Calculated properties

With LAK on r2SCAN geometries, we obtain for crystalline silicon (Fd-3m) with 7.7×10²⁰ cm⁻³ of carbon impurities occupying 1.56% of the lattice sites (neutral dopants arranged periodically, fixed undoped r2SCAN cell, without spin-orbit interaction) (remark: not checked against measurements) a CB velocity ratio (doped/undoped, corrected for zone folding, at the E_F expected for 1 e⁻ per dopant) of 0.94, a spectral weight of the unfolded conduction band at the hypothetical E_F for n = N_dopant of 86 %, a carbon admixture in the conduction band at the level reached if each dopant gave one electron of 3.1 % and a projection of the pristine host conduction band onto the atom the dopant replaces, at the Fermi energy assuming one electron per dopant of 1.6 %.
With TASK on r2SCAN geometries, we obtain for β-Ga2O3 (C2/m) with Lu on 8.33% of the Ga sites (3.2×10²¹ cm⁻³) (periodic array of neutral dopants, site beside 6 O, at the undoped r2SCAN lattice, no spin-orbit coupling) (remark: not checked against measurements) a CB velocity ratio (doped/undoped, corrected for zone folding, at the E_F expected for 1 e⁻ per dopant) of 0.99, a spectral weight of the unfolded conduction band at the hypothetical E_F for n = N_dopant of 92 %, a lutetium admixture in the conduction band at the level reached if each dopant gave one electron of 1.6 % and a projection of the pristine host conduction band onto the atom the dopant replaces, at the Fermi energy assuming one electron per dopant of 4.1 %.
Calculations on cubic SiC (3C, F-43m) with 3.12% of the silicon atoms replaced by boron (1.5×10²¹ cm⁻³) (neutral dopants arranged periodically, fixed undoped r2SCAN cell, without spin-orbit interaction) with HSE06 on r2SCAN geometries (remark: not checked against measurements) yield a ratio of doped to pristine band group velocity at the Fermi level, with supercell folding corrected for of 1.01, an unfolded spectral weight at the Fermi wave vector k_F of 95 %, a contribution of boron orbitals to the band on the Fermi surface (FS) of 1.8 % and a projected weight of the undoped band on the atom to be replaced, at the Fermi surface of 0.9 %.
Calculations on cubic SiC (3C, F-43m) doped with 4.5×10²⁰ cm⁻³ P (0.926% of the Si sites) (neutral dopants arranged periodically, fixed undoped r2SCAN cell, without spin-orbit interaction) with TASK on r2SCAN geometries (remark: not checked against measurements) yield a ratio of doped to pristine band group velocity at the Fermi level, with supercell folding corrected for of 1, an unfolded spectral weight at the Fermi wave vector k_F of 98 %, a contribution of phosphorus orbitals to the band on the Fermi surface (FS) of 1.9 % and a projected weight of the undoped band on the atom to be replaced, at the Fermi surface of 0.6 %.
Calculations on Ge-substituted GaN (P63mc, Ga-site dopant fraction 2.78%, dopant concentration 1.2×10²¹ cm⁻³) (neutral dopants arranged periodically, fixed undoped r2SCAN cell, without spin-orbit interaction) with HSE06 on r2SCAN geometries (remark: not checked against measurements) yield a ratio of doped to pristine band group velocity at the Fermi level, with supercell folding corrected for of 1.02, an unfolded spectral weight at the Fermi wave vector k_F of 96 %, a contribution of germanium orbitals to the band on the Fermi surface (FS) of 2.9 % and a projected weight of the undoped band on the atom to be replaced, at the Fermi surface of 1.0 %.
With HSE06 on r2SCAN geometries, we obtain for crystalline SiGe (F-43m) containing 6.25 C_Ge impurities per hundred Ge sites (1.5×10²¹ cm⁻³) (ordered alloy supercell, periodic charge-neutral doping, pristine r2SCAN lattice constants, SOC not included) (remark: not checked against measurements) a CB velocity ratio (doped/undoped, corrected for zone folding, at the E_F expected for 1 e⁻ per dopant) of 0.96, a spectral weight of the unfolded conduction band at the hypothetical E_F for n = N_dopant of 89 %, a carbon admixture in the conduction band at the level reached if each dopant gave one electron of 2.5 % and a projection of the pristine host conduction band onto the atom the dopant replaces, at the Fermi energy assuming one electron per dopant of 3.3 %.
Calculations on crystalline silicon (Fd-3m) with 9.2×10²⁰ cm⁻³ of aluminum impurities occupying 1.85% of the lattice sites (neutral dopants arranged periodically, fixed undoped r2SCAN cell, without spin-orbit interaction) with r2SCAN meta-GGA (remark: not checked against measurements) yield a ratio of doped to pristine band group velocity at the Fermi level, with supercell folding corrected for of 0.96, an unfolded spectral weight at the Fermi wave vector k_F of 85 %, a contribution of aluminum orbitals to the band on the Fermi surface (FS) of 5.4 % and a projected weight of the undoped band on the atom to be replaced, at the Fermi surface of 1.9 %.
Calculations on crystalline SiGe (F-43m) containing 6.25 Ga_Si impurities per hundred Si sites (1.5×10²¹ cm⁻³) (ordered alloy supercell, periodic charge-neutral doping, pristine r2SCAN lattice constants, SOC not included) with r2SCAN meta-GGA (remark: not checked against measurements) yield a ratio of doped to pristine band group velocity at the Fermi level, with supercell folding corrected for of 1.01, an unfolded spectral weight at the Fermi wave vector k_F of 82 %, a contribution of gallium orbitals to the band on the Fermi surface (FS) of 7.5 % and a projected weight of the undoped band on the atom to be replaced, at the Fermi surface of 2.5 %.
With LAK on r2SCAN geometries, we obtain for crystalline GaAs (F-43m) containing 6.25 Ge_As impurities per hundred As sites (1.4×10²¹ cm⁻³) (neutral dopants arranged periodically, fixed undoped r2SCAN cell, without spin-orbit interaction) (remark: not checked against measurements) a ratio of doped to pristine band group velocity at the Fermi level, with supercell folding corrected for of 1.03, an unfolded spectral weight at the Fermi wave vector k_F of 76 %, a contribution of germanium orbitals to the band on the Fermi surface (FS) of 13 % and a projected weight of the undoped band on the atom to be replaced, at the Fermi surface of 4.4 %.
Calculations on crystalline germanium (Fd-3m) with 2.0×10²⁰ cm⁻³ of boron impurities occupying 0.463% of the lattice sites (neutral dopants on a regular lattice, r2SCAN cell of the dopant-free crystal, SOC off, L valley used for the CBM) with LAK on r2SCAN geometries (remark: not checked against measurements) yield a ratio of doped to pristine band group velocity at the Fermi level, with supercell folding corrected for of 0.99, an unfolded spectral weight at the Fermi wave vector k_F of 99 %, a contribution of boron orbitals to the band on the Fermi surface (FS) of 0.5 % and a projected weight of the undoped band on the atom to be replaced, at the Fermi surface of 0.5 %.
With LAK on r2SCAN geometries, we obtain for heavily gallium-doped Si3Ge (P-4m2) with 12.5% germanium-site substitution (1.5×10²¹ cm⁻³) (ordered alloy supercell, periodic charge-neutral doping, pristine r2SCAN lattice constants, SOC not included) (remark: not checked against measurements) a ratio of doped to pristine band group velocity at the Fermi level, with supercell folding corrected for of 1, an unfolded spectral weight at the Fermi wave vector k_F of 83 %, a contribution of gallium orbitals to the band on the Fermi surface (FS) of 9.6 % and a projected weight of the undoped band on the atom to be replaced, at the Fermi surface of 4.2 %.
Calculations on SnO2 (P42/mnm) with Ta on 6.25% of the Sn sites (1.7×10²¹ cm⁻³) (periodic array of neutral dopants, at the undoped r2SCAN lattice, no spin-orbit coupling) with r2SCAN meta-GGA (remark: not checked against measurements; the mass is rough, as the band is strongly mixed) yield a ratio of doped to pristine band group velocity at the Fermi level, with supercell folding corrected for of 0.71.